Relaxed structures from a DFT study of these cases:
- P on Si's site with added H near the interface of SiO2 on the polar faces of 4H-SiC
- P on Si's site near the interface of SiO2 on the polar faces of 4H-SiC

They can include metastable forms and reference structures, such as a clean host or a free molecule. Learned potentials proposed many of the starting structures, and made any amorphous part.

A periodic cell (C91H9O63PSi119, charge +1, net moment 1 μB), relaxed in r2SCAN:
283
Lattice="11.0972 0 0 -0.4268 11.089 0 -0.8096 0.6209 25.9901" pbc="T T T"
C 4.059 4.633 0.497
C 4.931 1.632 0.64
C 3.171 7.623 0.619
C 7.959 1.039 0.727
C 1.885 2.38 0.748
C 0.971 5.299 0.716
C 6.157 6.861 0.691
C 8.275 9.025 0.692
C 2.317 10.557 0.749
C 10.85 0.111 0.753
C 10.012 3.049 0.774
C 7.031 3.887 0.768
C 9.183 6.065 0.803
C 0.183 8.288 0.793
C 5.302 9.813 0.775
Si 3.625 2.896 1.22
Si 2.753 5.851 1.155
Si 6.594 2.172 1.336
Si 5.736 5.128 1.279
Si 7.852 7.32 1.335
Si 4.877 8.083 1.32
Si 1.896 8.816 1.329
Si 7.032 10.319 1.255
Si 4.032 11.04 1.35
Si 1.458 0.659 1.364
Si 0.605 3.576 1.366
Si 8.736 4.314 1.373
Si -0.226 6.584 1.419
Si 9.982 9.499 1.361
Si 9.632 1.363 1.481
C 2.748 5.841 3.12
C 1.468 0.667 3.249
C 6.594 2.149 3.23
C 3.618 2.896 3.155
C 5.726 5.109 3.186
C 7.875 7.316 3.225
C 4.878 8.069 3.212
C 1.905 8.802 3.224
C 10 9.521 3.249
C 7.032 10.308 3.184
C 4.034 11.033 3.235
C 9.6 1.388 3.322
C 0.619 3.606 3.251
C 8.734 4.354 3.251
C -0.222 6.57 3.278
Si 3.184 1.176 3.844
Si 5.308 3.384 3.829
Si 2.34 4.123 3.808
Si 7.435 5.591 3.833
Si 4.446 6.339 3.811
Si 1.495 7.07 3.838
Si 6.592 8.568 3.824
Si 6.17 0.426 3.85
Si 0.21 1.893 3.906
Si 8.297 2.633 3.878
Si 10.445 4.84 3.87
Si 9.581 7.804 3.867
Si 3.606 9.304 3.854
Si 0.621 10.025 3.863
Si 8.724 10.751 3.882
C 5.312 3.378 5.737
C 2.342 4.123 5.727
C 7.437 5.592 5.733
C 4.45 6.341 5.723
C 1.486 7.07 5.749
C 6.593 8.56 5.739
C 6.172 0.414 5.75
C 3.185 1.17 5.753
C 0.201 1.896 5.787
C 8.297 2.638 5.773
C 10.441 4.845 5.757
C 9.584 7.809 5.759
C 3.607 9.3 5.756
C 0.625 10.03 5.762
C 8.721 10.759 5.768
Si 8.728 4.37 6.347
Si 5.723 5.107 6.348
Si -0.226 6.572 6.339
Si 7.868 7.317 6.331
Si 1.484 0.668 6.394
Si 9.58 1.399 6.377
Si 6.584 2.136 6.369
Si 3.612 2.89 6.378
Si 0.642 3.624 6.369
Si 2.758 5.84 6.373
Si 4.883 8.063 6.364
Si 1.905 8.797 6.382
Si 10.013 9.543 6.372
Si 7.018 10.276 6.389
Si 4.037 11.024 6.383
C 5.717 5.11 8.24
C -0.264 6.555 8.245
C 7.89 7.285 8.236
C 1.483 0.674 8.289
C 9.572 1.411 8.255
C 6.59 2.132 8.257
C 3.614 2.886 8.282
C 0.646 3.626 8.255
C 8.742 4.42 8.259
C 2.746 5.845 8.278
C 4.895 8.06 8.265
C 1.9 8.787 8.277
C 10.02 9.576 8.251
C 7.021 10.268 8.286
C 4.037 11.018 8.285
Si 6.975 3.865 8.845
P 9.161 6.121 8.827
Si 7.877 0.916 8.919
Si 4.883 1.652 8.941
Si 1.916 2.399 8.927
Si 10.053 3.112 8.86
Si 4.023 4.606 8.921
Si 1.054 5.33 8.919
Si 6.15 6.817 8.897
Si 3.187 7.565 8.92
Si 0.173 8.317 8.907
Si 8.326 9.046 8.911
Si 5.312 9.783 8.925
Si 2.33 10.522 8.917
Si -0.659 11.289 8.908
H 9.604 7.917 9.639
C 9.156 6.102 10.625
C 10.053 3.092 10.716
C 6.977 3.847 10.692
C 7.877 0.925 10.83
C 1.907 2.412 10.834
C 4.036 4.611 10.828
C 1.052 5.341 10.823
C 6.162 6.829 10.789
C 3.192 7.569 10.826
C 0.196 8.301 10.808
C 8.292 9.053 10.816
C 5.307 9.786 10.83
C 2.326 10.527 10.806
C -0.668 11.279 10.802
C 4.877 1.652 10.87
Si 8.722 4.325 11.108
Si 1.474 0.678 11.421
Si 5.765 5.092 11.405
Si -0.239 6.561 11.411
Si 7.861 7.309 11.403
Si 1.909 8.807 11.435
Si 10.016 9.559 11.427
Si 9.585 1.423 11.466
Si 6.599 2.16 11.462
Si 3.599 2.902 11.512
Si 0.606 3.619 11.472
Si 2.768 5.846 11.468
Si 4.897 8.065 11.476
Si 7.009 10.291 11.457
Si 4.02 11.001 11.489
C 8.741 4.36 12.828
C 1.476 0.682 13.275
C 5.813 5.084 13.28
C -0.292 6.537 13.3
C 7.903 7.272 13.287
C 1.878 8.801 13.306
C 10.016 9.568 13.285
C 7.018 10.286 13.341
C 9.583 1.459 13.44
C 6.619 2.182 13.39
C 0.563 3.63 13.419
C 2.781 5.862 13.37
C 4.918 8.058 13.414
C 4.018 10.984 13.409
C 3.581 2.924 13.471
Si 7.631 5.443 13.812
Si 8.353 2.887 13.888
Si 10.195 4.797 13.865
Si 4.552 6.303 13.941
Si 1.42 7.077 13.909
Si 9.595 7.823 13.862
Si 0.62 10.053 13.907
Si 6.165 0.433 13.982
Si 3.163 1.151 13.978
Si 0.227 1.877 14.01
Si 5.345 3.416 13.979
Si 6.659 8.533 13.977
Si 8.725 10.785 13.952
Si 2.245 4.198 14.06
Si 3.557 9.22 14.051
C 8.716 4.413 15.153
H 1.238 7.143 15.353
O 9.535 7.949 15.49
O 0.672 10.22 15.549
O 6.05 0.437 15.593
O 2.958 1.032 15.606
O 5.513 3.63 15.607
O 4.794 6.166 15.565
O 6.991 8.56 15.604
O 8.729 10.523 15.58
O 0.433 1.667 15.666
O 1.984 4.484 15.67
O 3.324 8.941 15.661
Si 1.533 0.553 16.244
H 8.693 4.446 16.239
Si 8.485 9.011 16.152
Si 5.183 4.916 16.541
H 10.405 1.772 17.12
Si 2.391 5.133 17.114
O 2.434 6.75 17.096
Si 3.076 8.245 17.129
Si 6.22 0.746 17.16
O 7.447 1.783 17.313
O 3.872 4.568 17.416
O 6.273 5.285 17.666
O 8.754 8.96 17.715
O 4.882 1.451 17.757
O 4.541 8.173 17.791
O 1.226 11.512 17.841
O 6.08 10.399 17.866
O 10.009 1.522 17.966
O 2.087 9.111 18.072
O 1.492 4.577 18.336
Si 8.599 2.154 18.39
O 8.721 3.777 18.51
Si 5.576 9.063 18.645
O 8.95 6.482 18.698
Si 8.389 7.985 18.952
Si 1.475 10.328 18.954
O 6.777 8.062 19.052
Si 4.554 2.214 19.157
O 2.992 2.601 19.283
Si 5.885 5.039 19.267
O 5.49 3.482 19.415
Si 8.705 5.076 19.484
O 0.055 10.019 19.647
Si 1.879 3.699 19.662
H 4.833 5.932 19.739
O 8.143 1.456 19.779
O 4.844 9.553 19.983
O 7.233 5.229 20.142
O 0.527 2.989 20.204
O 2.499 10.668 20.182
O 4.965 1.161 20.304
O 9.045 8.586 20.286
O 9.808 4.868 20.638
Si 4.053 10.762 20.681
Si 10.086 9.698 20.82
O 2.432 4.653 20.88
Si 8.66 1.17 21.278
Si -0.518 3.602 21.296
O 9.246 10.992 21.309
O 9.513 2.48 21.728
O 1.052 6.706 21.749
O -0.229 9.038 22.077
O 7.346 0.931 22.215
Si 1.647 5.254 22.173
O 4.517 10.66 22.231
O 0.406 4.225 22.498
Si 0.194 7.645 22.751
Si 5.62 11.52 23.068
O 9.964 6.802 23.195
O 2.529 5.519 23.507
O 5.219 1.568 23.832
O 1.138 7.918 24.047
O 8.828 4.464 24.094
O 4.106 3.701 24.219
O 9.767 2.034 24.31
O 5.083 5.987 24.308
O 3.936 8.18 24.262
O 6.68 8.243 24.272
O 2.391 10.117 24.328
O 8.709 10.374 24.326
O 6.158 10.652 24.31
O -0.001 11.235 24.326
O 2.617 1.586 24.363
Si 9.591 5.88 24.46
Si 3.678 5.178 24.597
Si 4.072 2.205 24.742
Si 5.322 7.512 24.809
Si 2.441 8.56 24.755
Si 7.317 9.669 24.826
Si 1.499 11.318 24.893
Si 9.632 11.626 24.874
Si 8.796 3.123 25.033
O 7.445 2.139 25.32
O -0.094 5.66 25.278
O 8.554 6.769 25.347
H 0.995 3.012 25.642
H 6.25 4.494 25.663
H -0.645 8.862 25.687
H 4.459 10.445 25.672

A periodic cell (C91H9O63PSi119), relaxed in r2SCAN:
283
Lattice="11.0972 0 0 -0.4268 11.089 0 -0.8096 0.6209 25.9901" pbc="T T T"
C 4.063 4.633 0.496
C 4.934 1.633 0.644
C 3.171 7.625 0.62
C 7.961 1.04 0.735
C 1.887 2.386 0.748
C 0.972 5.302 0.718
C 6.154 6.862 0.691
C 8.275 9.028 0.695
C 10.85 0.113 0.755
C 10.013 3.051 0.78
C 7.034 3.889 0.774
C 9.182 6.067 0.806
C 0.183 8.29 0.792
C 5.304 9.815 0.781
C 2.318 10.561 0.751
Si 3.626 2.898 1.227
Si 2.755 5.851 1.159
Si 6.597 2.174 1.346
Si 5.738 5.129 1.286
Si 7.849 7.32 1.339
Si 4.876 8.085 1.329
Si 1.895 8.818 1.337
Si 7.034 10.319 1.27
Si 1.46 0.666 1.367
Si 0.606 3.581 1.377
Si 8.739 4.317 1.385
Si -0.225 6.586 1.425
Si 9.983 9.501 1.37
Si 4.033 11.041 1.359
Si 9.633 1.364 1.493
C 2.754 5.839 3.11
C 1.47 0.675 3.243
C 6.597 2.15 3.236
C 3.621 2.897 3.156
C 5.728 5.109 3.189
C 7.869 7.317 3.217
C 4.877 8.071 3.216
C 1.904 8.804 3.224
C 10 9.523 3.249
C 7.036 10.309 3.193
C 4.035 11.034 3.24
C 9.602 1.389 3.329
C 0.619 3.613 3.257
C 8.738 4.358 3.26
C -0.222 6.574 3.277
Si 3.185 1.177 3.85
Si 5.31 3.385 3.836
Si 2.342 4.125 3.813
Si 7.437 5.594 3.841
Si 4.447 6.339 3.817
Si 1.501 7.066 3.838
Si 6.591 8.568 3.834
Si 6.172 0.426 3.86
Si 0.212 1.898 3.914
Si 8.302 2.635 3.889
Si 10.449 4.852 3.893
Si 9.573 7.804 3.869
Si 3.601 9.304 3.873
Si 0.621 10.035 3.869
Si 8.73 10.749 3.905
C 5.314 3.378 5.741
C 2.347 4.119 5.73
C 7.437 5.591 5.741
C 4.457 6.339 5.726
C 1.517 7.045 5.72
C 9.542 7.803 5.734
C 6.586 8.56 5.746
C 0.63 10.067 5.744
C 6.173 0.414 5.756
C 3.189 1.173 5.756
C 0.202 1.907 5.792
C 8.302 2.641 5.78
C 10.45 4.875 5.773
C 3.591 9.296 5.766
C 8.736 10.749 5.785
Si 7.865 7.319 6.338
Si 1.484 0.675 6.393
Si 9.584 1.39 6.381
Si 6.588 2.137 6.372
Si 3.614 2.888 6.38
Si 0.636 3.641 6.372
Si 8.742 4.38 6.35
Si 5.726 5.107 6.353
Si 2.764 5.838 6.37
Si -0.21 6.655 6.386
Si 4.873 8.069 6.366
Si 1.848 8.78 6.412
Si 10.055 9.495 6.417
Si 7.028 10.276 6.39
Si 4.033 11.015 6.385
H 0.193 8.275 7.053
C 5.718 5.111 8.245
C 1.481 0.669 8.293
C 9.572 1.415 8.26
C 6.591 2.134 8.261
C 3.615 2.886 8.286
C 0.649 3.623 8.26
C 8.735 4.417 8.265
C 2.742 5.848 8.281
C -0.29 6.515 8.301
C 7.91 7.29 8.257
C 4.906 8.057 8.269
C 1.955 8.804 8.314
C 9.977 9.58 8.311
C 7.012 10.271 8.29
C 4.041 11.027 8.289
Si 6.974 3.864 8.847
P 9.16 6.103 8.84
Si 0.193 8.317 8.812
Si 7.878 0.917 8.918
Si 4.885 1.655 8.94
Si 1.913 2.394 8.925
Si 10.054 3.113 8.86
Si 4.02 4.609 8.92
Si 1.048 5.325 8.929
Si 6.161 6.819 8.899
Si 3.2 7.568 8.929
Si 8.305 9.064 8.921
Si 5.308 9.785 8.924
Si 2.341 10.526 8.926
Si -0.668 11.284 8.918
C 9.15 6.109 10.629
C 10.052 3.096 10.72
C 6.979 3.847 10.695
C 7.878 0.923 10.832
C 1.907 2.412 10.837
C 4.036 4.609 10.831
C 1.054 5.34 10.832
C 6.162 6.827 10.793
C 3.195 7.564 10.835
C 0.191 8.299 10.765
C 8.293 9.044 10.809
C 5.307 9.784 10.832
C 2.326 10.531 10.816
C -0.666 11.282 10.811
C 4.879 1.651 10.873
Si 8.724 4.335 11.108
Si 1.473 0.678 11.423
Si 5.765 5.092 11.404
Si -0.241 6.579 11.384
Si 7.866 7.309 11.395
Si 1.887 8.8 11.415
Si 10.023 9.541 11.396
Si 9.588 1.423 11.464
Si 6.601 2.159 11.46
Si 3.6 2.901 11.509
Si 0.606 3.622 11.471
Si 2.767 5.845 11.469
Si 4.896 8.063 11.475
Si 7.016 10.281 11.451
Si 4.019 10.999 11.488
C 8.739 4.356 12.829
C 1.476 0.682 13.28
C 5.813 5.083 13.283
C -0.293 6.539 13.287
C 7.902 7.271 13.285
C 1.875 8.799 13.298
C 10.016 9.564 13.271
C 7.019 10.283 13.339
C 9.582 1.458 13.442
C 6.619 2.18 13.393
C 0.563 3.629 13.423
C 2.781 5.86 13.375
C 4.918 8.056 13.417
C 4.019 10.983 13.411
C 3.582 2.922 13.474
Si 7.632 5.444 13.811
Si 8.355 2.887 13.887
Si 10.196 4.801 13.858
Si 4.551 6.302 13.939
Si 1.415 7.077 13.899
Si 9.597 7.822 13.851
Si 0.617 10.048 13.897
Si 8.729 10.78 13.941
Si 6.167 0.43 13.977
Si 3.163 1.148 13.977
Si 0.225 1.876 14.009
Si 5.346 3.414 13.977
Si 6.66 8.53 13.973
Si 3.552 9.218 14.041
Si 2.246 4.196 14.058
C 8.718 4.415 15.154
H 1.233 7.139 15.345
O 9.539 7.946 15.484
O 0.669 10.214 15.545
O 6.055 0.435 15.592
O 2.958 1.029 15.609
O 5.51 3.626 15.609
O 4.793 6.166 15.568
O 6.992 8.559 15.604
O 8.735 10.52 15.574
O 0.429 1.663 15.67
O 1.99 4.476 15.675
O 3.32 8.942 15.658
Si 8.49 9.008 16.141
Si 1.531 0.547 16.236
H 8.698 4.452 16.24
Si 5.184 4.915 16.537
H 10.397 1.751 17.106
Si 2.394 5.132 17.111
O 2.435 6.749 17.097
Si 3.074 8.245 17.12
Si 6.218 0.748 17.155
O 7.444 1.786 17.317
O 3.877 4.571 17.423
O 6.275 5.282 17.665
O 8.758 8.958 17.708
O 4.88 1.454 17.753
O 4.539 8.177 17.788
O 1.223 11.506 17.837
O 6.078 10.404 17.87
O 10.008 1.524 17.963
O 2.087 9.105 18.073
O 1.495 4.581 18.338
Si 8.6 2.154 18.39
O 8.722 3.776 18.516
Si 5.575 9.065 18.64
O 8.949 6.482 18.7
Si 8.389 7.987 18.944
Si 1.475 10.325 18.949
O 6.777 8.064 19.046
Si 4.553 2.214 19.153
O 2.991 2.601 19.284
Si 5.884 5.038 19.263
O 5.489 3.481 19.418
Si 8.704 5.077 19.486
O 0.057 10.016 19.649
Si 1.88 3.701 19.662
H 4.833 5.933 19.736
O 8.146 1.455 19.779
O 4.845 9.55 19.983
O 7.23 5.23 20.142
O 0.526 2.993 20.202
O 2.5 10.667 20.177
O 4.965 1.16 20.298
O 9.042 8.589 20.28
O 9.805 4.87 20.642
Si 4.054 10.761 20.679
Si 10.087 9.695 20.82
O 2.433 4.652 20.882
Si 8.661 1.169 21.279
Si -0.518 3.603 21.298
O 9.248 10.991 21.307
O 9.515 2.479 21.726
O 1.05 6.702 21.751
O -0.232 9.031 22.075
O 7.345 0.931 22.211
Si 1.649 5.253 22.178
O 4.518 10.662 22.228
O 0.408 4.222 22.498
Si 0.193 7.641 22.757
Si 5.619 11.522 23.07
O 9.963 6.798 23.197
O 2.531 5.516 23.508
O 5.217 1.571 23.829
O 1.141 7.918 24.046
O 8.831 4.46 24.094
O 4.109 3.701 24.218
O 9.764 2.034 24.311
O 5.082 5.991 24.304
O 3.935 8.182 24.259
O 6.677 8.248 24.273
O 2.386 10.117 24.327
O 8.707 10.379 24.326
O 6.158 10.654 24.308
O -0.001 11.24 24.328
O 2.621 1.585 24.363
Si 9.589 5.878 24.466
Si 3.681 5.177 24.604
Si 4.074 2.206 24.75
Si 5.32 7.514 24.814
Si 2.442 8.563 24.762
Si 7.316 9.672 24.833
Si 1.499 11.32 24.9
Si 9.632 11.628 24.883
Si 8.797 3.123 25.043
O 7.445 2.14 25.325
O -0.094 5.664 25.277
O 8.546 6.764 25.346
H 0.996 3.025 25.642
H 6.257 4.495 25.669
H -0.645 8.866 25.687
H 4.462 10.447 25.678

A periodic cell (C91H9O63PSi119, charge +1, net moment 1 μB), relaxed in r2SCAN:
283
Lattice="11.0972 0 0 -0.4268 11.089 0 -0.8096 0.6209 25.9901" pbc="T T T"
C 4.061 4.633 0.497
C 4.932 1.633 0.642
C 3.171 7.624 0.619
C 7.96 1.04 0.731
C 1.886 2.382 0.749
C 0.971 5.3 0.716
C 6.156 6.862 0.691
C 8.275 9.026 0.693
C 2.318 10.559 0.749
C 10.85 0.112 0.754
C 10.012 3.05 0.777
C 7.032 3.888 0.771
C 9.183 6.066 0.804
C 0.183 8.289 0.794
C 5.303 9.815 0.778
Si 3.626 2.898 1.221
Si 2.754 5.852 1.154
Si 6.595 2.173 1.339
Si 5.736 5.129 1.28
Si 7.851 7.32 1.335
Si 4.877 8.083 1.322
Si 1.897 8.817 1.329
Si 7.033 10.319 1.259
Si 1.459 0.661 1.363
Si 0.605 3.578 1.369
Si 8.737 4.316 1.376
Si -0.225 6.585 1.419
Si 9.982 9.5 1.361
Si 4.033 11.042 1.351
Si 9.633 1.364 1.484
C 2.751 5.841 3.117
C 1.469 0.671 3.248
C 6.595 2.15 3.233
C 3.62 2.897 3.156
C 5.727 5.11 3.188
C 7.872 7.317 3.223
C 4.879 8.07 3.213
C 1.906 8.803 3.225
C 9.999 9.522 3.249
C 7.034 10.309 3.188
C 4.035 11.035 3.236
C 9.601 1.389 3.326
C 0.619 3.609 3.254
C 8.735 4.356 3.256
C -0.222 6.571 3.278
Si 3.185 1.178 3.846
Si 5.309 3.385 3.832
Si 2.341 4.124 3.809
Si 7.435 5.593 3.837
Si 4.447 6.339 3.813
Si 1.497 7.069 3.832
Si 6.592 8.568 3.828
Si 6.171 0.427 3.853
Si 0.211 1.895 3.909
Si 8.299 2.634 3.881
Si 10.446 4.843 3.875
Si 9.579 7.805 3.863
Si 3.608 9.306 3.856
Si 0.62 10.028 3.859
Si 8.726 10.752 3.888
C 5.313 3.379 5.74
C 2.344 4.122 5.73
C 7.437 5.594 5.739
C 4.453 6.341 5.726
C 1.501 7.058 5.737
C 9.565 7.806 5.748
C 6.593 8.56 5.744
C 6.172 0.417 5.753
C 3.187 1.173 5.755
C 0.201 1.9 5.79
C 8.298 2.64 5.776
C 10.443 4.849 5.762
C 3.612 9.302 5.757
C 0.628 10.05 5.755
C 8.722 10.761 5.775
Si 8.729 4.372 6.349
Si 7.865 7.318 6.341
Si 1.485 0.678 6.398
Si 9.581 1.4 6.38
Si 6.585 2.138 6.372
Si 3.614 2.89 6.381
Si 0.642 3.628 6.372
Si 5.723 5.107 6.352
Si 2.764 5.836 6.376
Si -0.227 6.584 6.353
Si 4.884 8.064 6.367
Si 1.906 8.798 6.384
Si 10.013 9.537 6.391
Si 7.017 10.278 6.391
Si 4.038 11.026 6.385
H 0.215 8.314 7.022
C 5.718 5.112 8.243
C 1.48 0.673 8.293
C 9.572 1.411 8.258
C 6.591 2.134 8.26
C 3.614 2.887 8.286
C 0.646 3.627 8.258
C 8.74 4.419 8.262
C 2.743 5.846 8.281
C -0.281 6.548 8.278
C 7.907 7.292 8.256
C 4.901 8.06 8.267
C 1.926 8.796 8.295
C 9.996 9.561 8.295
C 7.016 10.271 8.287
C 4.039 11.022 8.287
P 9.156 6.109 8.837
Si 7.877 0.919 8.923
Si 4.884 1.655 8.945
Si 1.915 2.399 8.931
Si 10.055 3.111 8.864
Si 6.973 3.865 8.85
Si 4.022 4.607 8.925
Si 1.052 5.328 8.929
Si 6.156 6.818 8.903
Si 3.197 7.562 8.929
Si 0.191 8.32 8.906
Si 8.303 9.059 8.921
Si 5.309 9.784 8.929
Si 2.335 10.531 8.926
Si -0.663 11.286 8.918
C 9.155 6.109 10.624
C 10.052 3.094 10.719
C 6.979 3.848 10.695
C 7.878 0.923 10.832
C 1.906 2.413 10.837
C 4.036 4.611 10.831
C 1.052 5.341 10.829
C 6.162 6.829 10.792
C 3.192 7.567 10.832
C 0.19 8.299 10.797
C 8.295 9.045 10.806
C 5.308 9.785 10.832
C 2.325 10.528 10.812
C -0.668 11.279 10.807
C 4.878 1.652 10.873
Si 8.724 4.333 11.11
Si 1.473 0.679 11.425
Si 5.765 5.092 11.409
Si -0.244 6.567 11.402
Si 7.866 7.31 11.397
Si 1.898 8.803 11.432
Si 10.014 9.549 11.413
Si 9.586 1.423 11.47
Si 6.6 2.16 11.465
Si 3.6 2.902 11.515
Si 0.605 3.62 11.477
Si 2.767 5.845 11.473
Si 4.897 8.065 11.48
Si 7.015 10.283 11.455
Si 4.02 11 11.493
C 8.74 4.359 12.829
C 1.476 0.682 13.278
C 5.813 5.084 13.282
C -0.294 6.538 13.294
C 7.904 7.272 13.283
C 1.876 8.8 13.304
C 10.015 9.565 13.277
C 7.019 10.283 13.339
C 9.583 1.459 13.442
C 6.619 2.181 13.393
C 0.563 3.63 13.422
C 2.78 5.861 13.374
C 4.918 8.057 13.417
C 4.018 10.983 13.411
C 3.582 2.923 13.475
Si 7.632 5.444 13.813
Si 8.354 2.887 13.89
Si 10.195 4.798 13.865
Si 4.552 6.302 13.944
Si 1.417 7.077 13.908
Si 9.595 7.823 13.859
Si 0.618 10.051 13.905
Si 8.726 10.782 13.949
Si 6.166 0.431 13.982
Si 3.163 1.149 13.98
Si 0.226 1.877 14.012
Si 5.346 3.415 13.982
Si 6.66 8.531 13.976
Si 2.245 4.197 14.063
Si 3.555 9.219 14.051
C 8.716 4.415 15.155
H 1.232 7.142 15.352
O 9.537 7.947 15.487
O 0.668 10.218 15.548
O 6.052 0.435 15.593
O 2.958 1.029 15.609
O 5.513 3.629 15.609
O 4.795 6.166 15.568
O 6.992 8.558 15.603
O 8.732 10.52 15.577
O 0.432 1.666 15.668
O 1.985 4.481 15.674
O 3.322 8.94 15.661
Si 1.532 0.55 16.244
H 8.695 4.45 16.241
Si 8.487 9.008 16.15
Si 5.184 4.917 16.543
H 10.405 1.765 17.124
Si 2.391 5.133 17.116
O 2.434 6.749 17.095
Si 3.076 8.244 17.128
Si 6.221 0.744 17.16
O 7.448 1.782 17.313
O 3.874 4.569 17.419
O 6.275 5.285 17.668
O 8.756 8.957 17.713
O 4.883 1.447 17.759
O 4.541 8.174 17.791
O 1.225 11.509 17.841
O 6.084 10.396 17.865
O 10.008 1.519 17.97
O 2.087 9.109 18.073
O 1.493 4.578 18.339
Si 8.599 2.153 18.391
O 8.722 3.776 18.51
Si 5.578 9.062 18.644
O 8.951 6.48 18.698
Si 8.39 7.983 18.951
Si 1.475 10.326 18.954
O 6.778 8.06 19.051
Si 4.556 2.212 19.157
O 2.993 2.601 19.283
Si 5.887 5.037 19.268
O 5.493 3.48 19.414
Si 8.707 5.075 19.484
O 0.056 10.017 19.649
Si 1.881 3.698 19.663
H 4.834 5.93 19.741
O 8.14 1.457 19.78
O 4.848 9.555 19.982
O 7.235 5.228 20.144
O 0.529 2.987 20.205
O 2.5 10.666 20.181
O 4.965 1.162 20.307
O 9.045 8.585 20.285
O 9.81 4.867 20.638
Si 4.054 10.762 20.681
Si 10.086 9.697 20.82
O 2.433 4.652 20.883
Si 8.66 1.17 21.279
Si -0.517 3.6 21.297
O 9.245 10.99 21.308
O 9.514 2.478 21.729
O 1.052 6.706 21.751
O -0.23 9.037 22.078
O 7.347 0.931 22.216
Si 1.647 5.253 22.174
O 4.518 10.658 22.231
O 0.406 4.224 22.5
Si 0.194 7.645 22.752
Si 5.62 11.52 23.068
O 9.964 6.801 23.196
O 2.529 5.518 23.509
O 5.218 1.567 23.834
O 1.138 7.919 24.048
O 8.827 4.464 24.096
O 4.11 3.701 24.22
O 9.766 2.035 24.312
O 5.084 5.988 24.308
O 3.937 8.181 24.262
O 6.681 8.244 24.274
O 2.391 10.118 24.329
O 8.709 10.376 24.327
O 6.158 10.653 24.311
O -0.001 11.236 24.327
O 2.617 1.588 24.364
Si 9.59 5.879 24.46
Si 3.68 5.178 24.597
Si 4.073 2.205 24.743
Si 5.322 7.513 24.809
Si 2.442 8.561 24.755
Si 7.317 9.67 24.827
Si 1.499 11.32 24.893
Si 9.632 11.628 24.876
Si 8.796 3.124 25.036
O 7.445 2.14 25.323
O -0.094 5.66 25.278
O 8.554 6.769 25.348
H 0.996 3.016 25.643
H 6.252 4.495 25.666
H -0.645 8.864 25.688
H 4.461 10.446 25.675
